DFT results

Formula  Space group  Functional  Formation energy per atom [eV atom⁻¹]
orthorhombic ScVO3  Ibca  hybrid DFT (HSE06)  -3.25